{"compound": "In3AlP2Sb2", "space_group": "Pm", "system": "substitutional Sn on the P site (next to 1 Al and 3 In), substitution level 1/8", "method": "LDA", "calculated HOMO-LUMO energy gap ΔE_HL [eV]": 0.000}
{"compound": "Ga4N3P", "space_group": "I-42m", "system": "substitutional C on the N site (site 2 of 2), C doping level: 16.7%", "method": "LDA", "calculated HOMO-LUMO energy gap ΔE_HL [eV]": 0.000}
{"compound": "indium antimonide", "space_group": "P3m1", "system": "substitutional Te on the In site, substitution level 1/18", "method": "HSE06", "remark": "doubtful", "calculated HOMO-LUMO energy gap ΔE_HL [eV]": 0.111, "net μ_spin per cell [Bohr magnetons]": 1}
{"compound": "Ga5Al3Se5S3", "space_group": "P3m1", "system": "substitutional I on the S site (site 2 of 3), I doping level: 16.7%", "method": "HSE06+D3(BJ)", "calculated HOMO-LUMO energy gap ΔE_HL [eV]": 0.000}
{"compound": "InAsS", "space_group": "P2_1/m", "method": "HSE06", "calculated HOMO-LUMO energy gap ΔE_HL [eV]": 0.000}
{"compound": "Ba2WO5", "space_group": "Pnma", "system": "substitutional Ce on the Ba site (site 1 of 2), substitution level 1/8", "method": "HSE06", "calculated HOMO-LUMO energy gap ΔE_HL [eV]": 0.000, "maximum site-projected spin moment [Bohr magnetons]": 0.990}
{"compound": "Hf4TiS10", "space_group": "P-3m1", "system": "neutral S monovacancy (site 2 of 5), simulation box of 45 atoms", "method": "B3LYP", "calculated HOMO-LUMO energy gap ΔE_HL [eV]": 0.721, "net μ_spin per cell [Bohr magnetons]": 2, "maximum site-projected spin moment [Bohr magnetons]": 0.544}
{"compound": "CsMnTe2", "space_group": "P-1", "method": "MS1", "calculated HOMO-LUMO energy gap ΔE_HL [eV]": 0.152}
{"compound": "Ga5Al3N4P4", "space_group": "Pm", "system": "neutral P monovacancy (site 4 of 4), simulation box of 32 atoms", "method": "HSE06", "calculated HOMO-LUMO energy gap ΔE_HL [eV]": 0.000}
{"compound": "GaAl5N4P2", "space_group": "P3m1", "system": "neutral P-on-N antisite (site 2 of 4), 36-atom cell", "method": "LDA", "calculated HOMO-LUMO energy gap ΔE_HL [eV]": 0.000}
{"compound": "tantalum diarsenide", "space_group": "C2/m", "system": "neutral As monovacancy (8-fold site), simulation box of 36 atoms", "method": "HSE06", "calculated HOMO-LUMO energy gap ΔE_HL [eV]": 0.000}
{"compound": "LaAsS", "space_group": "Pnma", "system": "substitutional Se on the S site, substitution level 1/8", "method": "HISS", "calculated HOMO-LUMO energy gap ΔE_HL [eV]": 0.067}
{"compound": "barium manganese niobate", "space_group": "P-3m1", "system": "neutral O monovacancy (next to 1 Mn and 1 Nb), simulation box of 30 atoms", "method": "HSE06", "calculated HOMO-LUMO energy gap ΔE_HL [eV]": 0.000, "net μ_spin per cell [Bohr magnetons]": 8, "maximum site-projected spin moment [Bohr magnetons]": 4.525}
{"compound": "Ga6PAs2Sb3", "space_group": "P3m1", "method": "HSE06", "calculated HOMO-LUMO energy gap ΔE_HL [eV]": 0.062}
{"compound": "Ga6AlAs4Sb3", "space_group": "Cm", "method": "TPSSh", "calculated HOMO-LUMO energy gap ΔE_HL [eV]": 0.151}
{"compound": "Ag2HgGeS4", "space_group": "I-42m", "system": "P substituting for S, 1 in 16", "method": "PBEsol", "calculated HOMO-LUMO energy gap ΔE_HL [eV]": 0.000}
{"compound": "Ga4AlAsSb4", "space_group": "Cm", "system": "neutral Sb-on-Ga antisite (site 2 of 4), 30-atom cell", "method": "evGW@r2SCAN", "remark": "doubtful: the k-points may have missed a band edge, or a crossing of bands", "calculated HOMO-LUMO energy gap ΔE_HL [eV]": 0.401}
{"compound": "In7P2As2Sb3", "space_group": "P1", "system": "neutral As monovacancy (site 1 of 2), simulation box of 28 atoms", "method": "HSE06", "calculated HOMO-LUMO energy gap ΔE_HL [eV]": 0.000}
{"compound": "SbSe", "space_group": "P-3m1", "system": "substitutional Cl on the Se site (site 3 of 3), substitution level 1/24", "method": "LDA", "calculated HOMO-LUMO energy gap ΔE_HL [eV]": 0.000}
{"compound": "SC16 gallium arsenide", "system": "substitutional Se on the As site, substitution level 1/16", "method": "LDA", "calculated HOMO-LUMO energy gap ΔE_HL [eV]": 0.000}
{"compound": "MgCd6S3Te4", "space_group": "R3m", "system": "neutral Te monovacancy (site 3 of 4), simulation box of 42 atoms", "method": "BEEF-vdW", "calculated HOMO-LUMO energy gap ΔE_HL [eV]": 0.143}
{"compound": "wolframite-type MgWO4", "space_group": "P2/c", "system": "Br substituting for O (next to 1 W), 1 in 16", "method": "DD-PBE0", "calculated HOMO-LUMO energy gap ΔE_HL [eV]": 2.708, "net μ_spin per cell [Bohr magnetons]": 1, "maximum site-projected spin moment [Bohr magnetons]": 0.757}
{"compound": "ZnSnAsSb", "space_group": "I212121", "system": "In substituting for Sn, 1 in 8", "method": "PBEsol", "calculated HOMO-LUMO energy gap ΔE_HL [eV]": 0.000}
{"compound": "K2FeGeTe4", "space_group": "I-42m", "method": "r2SCAN+rVV10", "calculated HOMO-LUMO energy gap ΔE_HL [eV]": 0.116}